{"compound": "zinc-blende GeSi(110) surface", "space_group": "F-43m, #216", "system": "slab thickness 13.9 Å, H-passivated", "method": "PBE", "distance between the slab's top and bottom atomic planes, not counting H [Å]": 11.83, "shortest distance between non-H atoms [Å]": 2.410}
{"compound": "BC8 germanium(110) surface", "system": "slab thickness 7.3 Å, H-passivated", "method": "LDA", "distance between the slab's top and bottom atomic planes, not counting H [Å]": 6.920, "shortest distance between non-H atoms [Å]": 2.390}
{"compound": "GeSn(10-10) surface", "space_group": "P-3m1, #164", "system": "slab thickness 7.4 Å, H-passivated", "method": "PBEsol", "distance between the slab's top and bottom atomic planes, not counting H [Å]": 5.195, "shortest distance between non-H atoms [Å]": 2.447}
{"compound": "diamond (carbon)", "system": "(111) face, slab thickness 4.1 Å, H-passivated", "method": "PBE", "distance between the slab's top and bottom atomic planes, not counting H [Å]": 2.535, "shortest distance between non-H atoms [Å]": 1.538}
{"compound": "4H-silicon carbide(10-10) surface", "system": "slab thickness 5.3 Å, H-passivated", "method": "PBEsol", "distance between the slab's top and bottom atomic planes, not counting H [Å]": 4.419, "shortest distance between non-H atoms [Å]": 1.878}
{"compound": "diamond cubic silicon(110) surface", "system": "slab thickness 3.8 Å, H-passivated", "method": "PBEsol", "distance between the slab's top and bottom atomic planes, not counting H [Å]": 1.891, "shortest distance between non-H atoms [Å]": 2.340}
{"compound": "alpha-tin(111) surface", "system": "slab thickness 11.5 Å, H-passivated", "method": "PBE", "distance between the slab's top and bottom atomic planes, not counting H [Å]": 8.487, "shortest distance between non-H atoms [Å]": 2.863}